Calculated properties

Task: estimate the scalar-relativistic ωB97M-V result for a pair of neutral Mn and Pt atoms in vacuum (lowest-energy electronic solution found, vs. two non-interacting atoms) (remark: not checked against measurements; lacks spin-orbit coupling, which matters here).
Answer: V(r = 1.6 Å) 7.090 eV, V(r = 1.8 Å) 0.972 eV and V(r = 2 Å) -1.452 eV

Task: estimate the B2GP-PLYP-D3(BJ)//ωB97X-D3(BJ) result for the gas-phase dissociation GeCl3(OPh) → GeCl2(OPh) + Cl (remark: not checked against measurements).
Answer: bond cleavage energy at 0 K 3.84 eV

Task: estimate the rev-vdW-DF2 result for the reaction Ir(Me-amd)* → Ir* + Me-amd* on Ir(111) (Me-amd: N,N'-dimethylacetamidinate) (remark: this method puts whole depositions too far uphill).
Answer: reaction energy relative to isolated adsorbed species, without coadsorbate interactions 0.26 eV

Task: estimate the RPBE//rev-vdW-DF2 result for the reaction Rh(acac)(CO)2* → Rh(acac)(CO)* + CO* on Rh(111) precovered with 6.4 CH3 per nm² (1.57 nm² cell, acac: acetylacetonate).
Answer: transition-state energy relative to the adsorbed reactant 0.20 eV, transition-state energy relative to the gas-phase reactant -0.04 eV and difference in gas-referenced transition-state energy between the covered and clean surfaces (covered − clean) 0.40 eV

Q: What does r2SCAN+rVV10 give for cluster of 6 Sb atoms on Si(111) terminated by a single H on each top Si atom (without surface reaction) (remark: this method missed its lab check; rests on an intact structure that is metastable against reacting with the surface; the flat form isn't level)?
A: The energy of the heaped or upright form less the flat-lying form is -1.99 eV.

Q: What does RPBE//rev-vdW-DF2 give for the loss of one H atom from adsorbed CH3CH to the Ru(10-15) surface, leaving CH2CH* and H*?
A: The transition-state energy relative to the adsorbed reactant is 0.35 eV.

Task: estimate the transition-state theory on ωB97M-V//r2SCAN+rVV10 result for the reaction O-H* + Ti(NMe2)4 → O-Ti(NMe2)3* + HNMe2 (Ti(NMe2)4 = tetrakis(dimethylamido)titanium) at a full inhibitor layer of bis(dimethylamino)dimethylsilane (bound by SiMe2(NMe2)2 + H* → SiC4H12N* + C2H7N; 2.1 per nm²), less one molecule per cell, on amorphous SiO2 with 4.1 OH per nm² (1.45 nm² cell, gas at 10 Pa) (remark: not checked against measurements; one patch of a glass that a learned potential made; the reference layer relaxed to a lower form; the slab has a lower form; with estimated vibrations).
Answer: Arrhenius activation energy at 250 °C, relative to the adsorbed state 0.07 eV, base-10 logarithm of the unimolecular rate constant from the adsorbed state in s⁻¹ at 250 °C 11.1, log10 of the reverse rate constant in s⁻¹ at 250 °C 6.2 and lg of the reactive collision probability at the surface at 250 °C -0.7

Task: estimate the HSE06 on r2SCAN geometries result for an O atom (bonded to 3 Ga and 1 Zn; to 2 Ga and 1 Zn without the defect; 3.76 Å from the defect) at interstitial H (charge -1; as a hydroxyl; nearest metals Ga at 2.4 Å, Zn at 2.6 Å, In at 3.0 Å, Ga at 3.1 Å and Zn at 3.3 Å) in amorphous In-Ga-Zn oxide (In:Ga:Zn = 1:3:2) (remark: such values missed their lab check; a learned potential made the glass; metals trap two of the electrons, and in HSE06 such forms are almost never as stable as charge +1; includes a lasting rearrangement of the glass).
Answer: nuclear quadrupole coupling constant C_Q of ¹⁷O 3.17 MHz

Q: What does rev-vdW-DF2 give for adsorbed PF2 on Al/Ni-terminated NiAl(110) (remark: this method missed its lab check)?
A: The formation energy (gas-phase references: HF, PH3, H2) is -1.59 eV.

Q: What does RPBE give for a coherently strained Ru film on clean Ti-terminated TiN(111) (remark: the same calculation in r2SCAN+rVV10 missed its lab check on wetting; the slab's magnetism may be an artefact)?
A: The differential formation energy per atom of monolayer 1, unstrained bulk metal reference (wetting if negative) is -0.26 eV, the ΔE per atom for adding monolayer 2 from unstrained bulk metal is 0.70 eV, the ΔE per atom for adding monolayer 3 from unstrained bulk metal is 0.30 eV, the change in surface free energy from the first ML at 0 K, with the metal chemical potential set to the bulk metal is -0.54 J/m2 and the cohesive energy per atom of the first monolayer on the substrate, including film–substrate bonding, vs. free atoms (positive = bound) is 6.24 eV.

Q: What does DFT (r2SCAN) give for Sb on Ga's site in zinc-blende GaAs (F-43m) (charge 0) (remark: such values missed their lab check, which had only other elements; one k-point can split like atoms by about 0.3 eV)?
A: The ΔE_B(Ga 2p) relative to the perfect crystal (initial state, mean of 3 atoms 3.9 Å from the defect centre) is 0.02 eV, the ΔE_B(Ga 2p) relative to the perfect crystal (initial state, mean of 6 atoms 4.1 Å from the defect centre) is -0.07 eV and the ΔE_B(Ga 2p) relative to the perfect crystal (initial state, mean of 3 atoms 4.2 Å from the defect centre) is 0.12 eV.

Q: What does DFT (r2SCAN) give for an O atom (bonded to 4 In; 2.56 Å from the defect) at interstitial H (charge -1; as H on metal; nearest metals Ga at 1.9 Å, In at 2.0 Å, Zn at 2.5 Å, In at 3.0 Å and In at 3.1 Å) in amorphous phase of In-Ga-Zn-O with 2:1:1 cation stoichiometry (remark: not checked against measurements; a learned potential made the glass; usually not the lowest form at this charge; without the cell's charged background, about 0.2 eV higher per unit of positive charge; with the core hole its sign may differ)?
A: The O 1s XPS binding energy shift (initial-state approximation) referenced to the mean of all O sites in the defect-free film is -0.50 eV and the O 1s binding energy shift in the initial-state approximation, relative to the same atom without the defect is -0.32 eV.

Q: What does DFT (r2SCAN) give for an oxygen vacancy (V_O) in α-Al2O3 (R-3c, No. 167) (charge -2, atom: Al with 3 O at 1.97 to 2.16 Å and 2 Al at 2.48 Å, 1.1 Å from the defect) (remark: leaves out electrons in basins with no nucleus)?
A: The ground-state Bader charge of Al is 2.06 e and the Al Bader charge variation ΔQ with respect to the perfect lattice is -0.45 e.

Q: What does DFT (r2SCAN) give for arsenic substituting for selenium (As_Se) in cubic Zn4SeS3 (P-43m, No. 215) (ordered alloy) (remark: this charge state isn't settled)?
A: The Bader charge of the As atom in charge state +1 is -0.42 e.

Q: What does RPBE//r2SCAN+rVV10 give for the reaction In* + CO(g) → In(CO)* at a top In atom (originally bonded to 6 F) on (01-12) InF3 (cell area 1.17 nm²) (remark: not checked against measurements)?
A: The ligand uptake energy (negative = exothermic) is 0.07 eV.

Task: estimate the B3LYP-D4/C-PCM with no outer waters result for the uncharged aqueous species [Cu(SO4)(H2O)5] (octahedral, doublet, ligand bound by 1 sulfuryl O; ligand, in any protonation state: sulfate).
Answer: O–H distance for the bond involving the most positive hydrogen atom 0.972 Å, vibrational ZPE 367.9 kJ/mol and coordination number of the Cu center 6